According to r2SCAN+U shifted to the HSE06 gap, HfV2MoO6 in R3 has a refractive index at 589 nm (across c) of 3.56 and a refractive index at 589 nm (along c) of 3.13.

At the r²SCAN level, BPt₂ in P2₁/c shows an electrons per atom (filled shells, Pt 5d) of 8.8, a band centre from the Fermi level (filled shells, Pt 5d) of -4.06 eV, an electrons per atom (filled shells, B 2p) of 2.5 and a band centre from the Fermi level (filled shells, B 2p) of -5.73 eV.

At the r²SCAN level, AgIn₆Mg₅ in Immm shows a shear modulus of 16.5 GPa, a Young's modulus of 44.6 GPa, a Poisson ratio of 0.35, a density of 5.72 g/cm³, a hydrostatic bulk modulus of 50.7 GPa and a universal anisotropy index of 1.2.

At the r2SCAN+rVV10 level, PuTe₃ in Cmcm shows an electrons per atom (filled shells, Pu 6d) of 2.4, an electrons per atom (filled shells, Pu 5f) of 5.3, a band centre from the Fermi level (filled shells, Pu 5f) of -1.21 eV, an electrons per atom (filled shells, Te 5s) of 1.7, a band centre from the Fermi level (filled shells, Te 5s) of -11.20 eV and an electrons per atom (filled shells, Te 5p) of 4.1.

At the r²SCAN level, NaO₆PbTi₂ in C2/c shows a states at the Fermi level of 0.16 per eV per atom.

At the r2SCAN+U level, LuMoO₄ in C2/c shows a gap slope with pressure of -6.7 meV/GPa, a calculated gap slope with log volume of 1.15 eV, a calculated least direct gap slope with log volume of 1.26 eV, a log moment slope with log volume of 0.18 and a hydrostatic bulk modulus of 173 GPa.

According to r²SCAN, elpasolite F₆K₂LiSc in Fm3̄m has a formation energy of -3.61 eV per atom.

At the r²SCAN level, KN₂Pa in R3̄m shows a volume of 17.9 Å³ per atom.

According to r²SCAN, Bi₂O₅Ti in C2/c has a volume of 16.2 Å³ per atom.

According to r²SCAN, Sr3RhO6 in C2/m has a formation energy of -2.15 eV per atom.

At the r²SCAN level, Ir₂MgO₉Sr₃ in P3̄m1 shows a largest spin moment within a sphere of 0.79 μB.

According to r²SCAN, Cu₂NbSn₄Ti in P4mm has a formation energy of -0.07 eV per atom.

At the r²SCAN level, CuFO₂ in Pmn2₁ shows a shear modulus of 30.7 GPa, a Young's modulus of 83.1 GPa, a Poisson ratio of 0.35, a density of 4.62 g/cm³, a hydrostatic bulk modulus of 91.3 GPa and a universal anisotropy index of 2.4.

According to r²SCAN, CuKNa₄O₂S in P4/mmm has a field gradient Vzz (K) of -2.60 ×10²¹ V/m², a field gradient's asymmetry (K) of 0.00, a quadrupole coupling size (K) of 3.80 MHz, a highest NQR line (K) of 1.90 MHz, a field gradient Vzz (Na) of -2.91 ×10²¹ V/m² and a field gradient's asymmetry (Na) of 0.11.

At the r²SCAN level, CaCrMg₂N₄ in Pmn2₁ shows a bulk over shear modulus of 2.43, a longitudinal sound speed of 7.72 km/s, a transverse sound speed of 3.98 km/s, a mean sound speed of 4.45 km/s, a Debye temperature of 563 K and a minimum lattice thermal conductivity of 1.6 W/(m K).

At the r²SCAN level, Aurivillius-phase barium bismuth tantalate in I4/mmm shows a mean electron effective mass of 0.50 electron masses.

According to r²SCAN, Bi₂InO₇Ta in Imma has an elastic constant (C11) of 231 GPa, an elastic constant (C12) of 120 GPa, an elastic constant (C13) of 100 GPa, an elastic constant (C22) of 330 GPa, an elastic constant (C23) of 117 GPa and an elastic constant (C33) of 255 GPa.

According to r²SCAN, CoZn₄Zr₅ in P4/mmm has a unscreened plasma energy of free electrons of 2.35 eV, a least unscreened plasma energy over polarisations of 1.75 eV, a lowest plasmon of 15.15 eV, a sunlight absorbed by an opaque piece of 46 %, a daylight through a 10 nm film of 20 % and a width of hyperbolic range of 0.00 eV.

At the r²SCAN level, AlRh₅Ti₄ in P4/mmm shows a reflectance (450 nm) of 48 %, a reflectance (550 nm) of 48 %, a reflectance (633 nm) of 51 % and a reflectance (650 nm) of 52 %.

At the r2SCAN+U+rVV10 level, BrCl₂MnRb in R3̄m shows an electron mass (in the ab plane) of 2.7 m_e and an electron mass (along c) of 33 m_e.

At the r²SCAN level, Sr2LaMg9 in R-3m shows a width of hyperbolic range of 0.00 eV and a mean interband ε2 from 800 to 2500 nm of 44.

At the r2SCAN with spin–orbit coupling level, C₆H₉N₃O₅ in P1̄ shows a valence spin splitting of 0.00 meV, a valence spin splitting coefficient α of 0.00 eV Å, a conduction spin splitting of 0.00 meV and a conduction spin splitting coefficient α of 0.00 eV Å.

At the r2SCAN+U+rVV10 level, Cl₆Fe₂Na in C2 shows a distance to the next valence band of its spin of 0.76 eV.

According to r²SCAN, B₆CdHfO₁₈Sr₆ in R3̄ has a shear modulus of 42.3 GPa, a Young's modulus of 108 GPa, a Poisson ratio of 0.27, a density of 4.83 g/cm³, a hydrostatic bulk modulus of 77.1 GPa and a universal anisotropy index of 0.43.